Simulation summary

| Formula | System | Method | Remark | Core-level Xe 3d5/2 binding-energy shift (relative to Xe bonded to 2 F in gaseous XeF2) [eV] |
|---|---|---|---|---|
| clean (100)-oriented MgO surface | Xe atom (no bond to the surface) of reacted XeF2 (split into Xe (with no bond to the surface) and 2 × F (on Mg)), coverage = 0.71/nm2 | PBEsol ΔSCF on r2SCAN+rVV10 geometries | not checked against measurements; other products may be lower | -4.36 |
| hexagonal La2O3 with a bare (0001) surface | Xe atom (bonded to La of the surface) of reacted XeF2 (split into Xe (on La) and 2 × F (on La)), coverage = 0.83/nm2 | HSE06 ΔSCF on r2SCAN+rVV10 geometries | not checked against measurements; other products may be lower; a little less sure, as it converged slowly | -3.73 |